Calculated properties

Ca1 I4 Sn1 (space group C2/m)
functional: r2SCAN+rVV10
c_v at 298 K: 0.220 J/g·K

Ge2 K2 O6 Zn1 (space group C222₁)
functional: r2SCAN meta-GGA
c_v at 298 K: 0.555 J/g·K

haydeeite (Cu₃Mg(OH)₆Cl₂)
functional: r2SCAN+rVV10
c_v at 298 K: 0.714 J/g·K

Br3 Pr1 (space group P6₃/m)
functional: r2SCAN+rVV10
c_v at 298 K: 0.255 J/g·K

MgSc2O4 (space group Fd-3m)
functional: r2SCAN meta-GGA
c_v at 298 K: 0.737 J/g·K

B2 Mn1 O4 (space group C2/c)
functional: r2SCAN+U
c_v at 298 K: 0.688 J/g·K

Al1 C1 O1 Sc1 (space group R3̄m)
functional: r2SCAN meta-GGA
c_v at 298 K: 0.707 J/g·K

Ba2 O1 Te1 (space group Cmcm)
functional: r2SCAN+rVV10
c_v at 298 K: 0.227 J/g·K

Cr1 In2 O6 Zn1 (space group P1)
functional: r2SCAN+U
c_v at 298 K: 0.437 J/g·K

Cd4 S1 Se2 Te1 (space group I4̄2m)
functional: r2SCAN+rVV10
c_v at 298 K: 0.249 J/g·K

K3 S3 Sb1 Se1 (space group R3c)
functional: r2SCAN+rVV10
c_v at 298 K: 0.454 J/g·K

KC3O5N4H (space group P-1)
functional: r2SCAN meta-GGA
c_v at 298 K: 0.861 J/g·K